Calculated properties

Calculations on CCCHCCF₂* → CCCHCCF* + F* on the Al-terminated θ-CuAl₂(001) surface with rev-vdW-DF2 yield a C-F distance in the transition state (breaking bond) of 1.62 Å, a magnitude of the transition state's imaginary frequency (rigid slab) of 169 cm-1, a net Bader charge on the adsorbate in the transition state of -4.30 e and a zero-point correction to the forward barrier of -0.03 eV.
Calculations on the reaction CF3CO* → CF2CO* + F* on Rh(211) with rev-vdW-DF2 yield a C-F distance in the transition state (breaking bond) of 2.02 Å, a magnitude of the transition state's imaginary frequency (rigid slab) of 261 cm-1, a net Bader charge on the adsorbate in the transition state of -0.95 e and a zero-point correction to the forward barrier of -0.05 eV.
Calculations on CF₃C(O)CC(CF₃)O* → CF₂C(O)CC(CF₃)O* + F* on Ir(211) with rev-vdW-DF2 yield a C-F distance in the transition state (breaking bond) of 1.89 Å, a magnitude of the transition state's imaginary frequency (rigid slab) of 358 cm-1, a net Bader charge on the adsorbate in the transition state of -1.11 e and a zero-point correction to the forward barrier of -0.06 eV.
With rev-vdW-DF2, we obtain for CFO* → CO* + F* on Ru(0001) a C-F distance in the transition state (breaking bond) of 1.46 Å, a magnitude of the transition state's imaginary frequency (rigid slab) of 73 cm-1, a net Bader charge on the adsorbate in the transition state of -0.68 e and a zero-point correction to the forward barrier of -0.04 eV.